Q: What does hybrid DFT (HSE06) give for cubic PdIn (Pm-3m)?
A: The electronic density of states near the Fermi level (within about 0.2 eV) is 0.249 states/eV per atom and the mean Fermi speed is 14.45 10⁵ m/s.

Q: What does DFT (r2SCAN) give for tetragonal VZnGa2 (I-4m2) (+2.4% uniaxial strain along [001])?
A: The cell parameter a is 3.630 angstrom, the unit-cell edge length c is 8.803 angstrom, the crystallographic density Dx is 7.323 g/cm3, the average nearest-neighbor distance is 2.567 angstrom, the shortest center-to-vertex distance in the Zn coordination polyhedron is 2.567 angstrom and the longest Zn–neighbour distance in the first coordination sphere is 2.853 angstrom.

Task: estimate the M08-HX result for orthorhombic AuSbS2 (Pnma) (at 3 GPa).
Answer: computed minimum direct band gap 3.934 eV and median optical transition energy 6.673 eV

Task: estimate the hybrid DFT (HSE06) result for RbIn2GaI4 (P2/m).
Answer: computed energy band gap 2.13 eV

Task: estimate the DFT-LDA result for monoclinic ZnFe2Se4 (C2/m).
Answer: electronic density of states near the Fermi level (within about 0.2 eV) 0.637 states/eV per atom, spin polarisation in the vicinity of the Fermi level -13.94 % and largest local magnetic moment (spin contribution) 1.221 μ_B

Task: estimate the MACE-MPA-0 (machine-learned potential) result for trigonal CrRhGa (P3m1).
Answer: C44 60.52 GPa, isotropic Poisson ratio (VRH) 0.317, aggregate compressional wave velocity VP 5.184 km s⁻¹, shear sound speed (polycrystalline) 2.682 km s⁻¹ and Debye temperature derived from elastic moduli 371.9 K

Q: What does OFR2 give for trigonal NaLiVF6 (P312)?
A: The ΔHf is -2.88 eV/atom.

Task: estimate the rMS-RPBEl result for tetragonal NpCuSbO (P4/nmm) (remark: doubtful: it includes the strain energy of another functional's geometry).
Answer: ΔHf -1.09 eV/atom

Task: estimate the PET-OMat-S (machine-learned potential) result for Fe6Cu3PdIr2 (P4/mmm).
Answer: ΔHf 0.07 eV/atom

Task: estimate the SevenNet-0 (machine-learned potential) result for hexagonal Mn3ZnGe2 (P6/mmm).
Answer: frequency of the lowest Γ-point optical mode (negative values denote imaginary frequencies) -74.93 cm^-1

Task: estimate the r2SCAN+D3(BJ) result for hexagonal TiTe2 (P6_3/mmc).
Answer: crystallographic density Dx 6.031 g/cm3, average nearest-neighbor distance 2.786 angstrom, cell parameter a 3.749 angstrom, unit-cell edge length c 13.71 angstrom and closest interatomic contact involving titanium 2.786 angstrom
In experiments on TiTe2 (P-3m1), the density is 6.24 g/cm³.

Q: What does SG4 give for HfNbMnFe (F-43m)?
A: The frequency of the lowest Γ-point optical mode (negative values denote imaginary frequencies) is 197.3 cm^-1.